Simulation summary

When the reaction Mo(N(CH3)2)2(NH2)* → Mo(HN(CH3)2)(N(CH3)2)(NH)* on Mo/N-terminated β-Mo2N(001) is calculated with harmonic transition-state theory on optB88-vdW//rev-vdW-DF2 (remark: the same calculation in rev-vdW-DF2 missed its lab check on barriers), the log10 of the forward rate constant in s⁻¹ (200 °C) is 1.6, the log10 of the forward rate constant in s⁻¹ (300 °C) is 3.6, the log10 of the forward rate constant in s⁻¹ (400 °C) is 4.9 and the log10 of the backward rate constant in s⁻¹ (300 °C) is 6.5.
We ran PBE0-D3(BJ)//ωB97X-D3(BJ) on the gas-phase abstraction Cu(iPr-amd) + H → Cu(CH3CH(CH2)NC(CH3)NCH(CH3)CH3) + H2 (iPr-amd: N,N'-diisopropylacetamidinate) (remark: the same calculation in ωB97M-V missed its lab check on transition metals' reaction enthalpies) and found that its reaction enthalpy at 298 K is -40.1 kJ/mol.
When anatase-phase TiO2 with 2 Y substituted for Ti and 1 O atom removed in a cell of 12 formula units (lowest-energy configuration found, relaxed to zero stress, space group P1, parent anatase axes with a ≤ b, single domain at 0 K and constant strain) is calculated with r²SCAN+rVV10 with PBEsol's Born charges and ε∞ (remark: this method missed its lab check; the field probably drives it into or near another form; the cell is polar, so this may be a frozen ferroelectric's response), the permittivity between fields of ±1 MV/cm (along a) is 58.1, the polarization induced by 1 MV/cm (along a, in the stiffer sense) is 3.68 μC/cm², the energy density stored at 1 MV/cm (along a, in the stiffer sense) is 1.79 J/cm³, the polarization induced by 1 MV/cm (along a, in the softer sense) is 6.43 μC/cm² and the energy density stored at 1 MV/cm (along a, in the softer sense) is 3.79 J/cm³.
We ran B2GP-PLYP-D3(BJ)//ωB97X-D3(BJ) on dissociative ionization of gas-phase MoO2I2 by electron impact to give MoOI2⁺ + O + 2e⁻ (remark: not checked against measurements) and found that its thermochemical threshold energy at 0 K is 14.70 eV.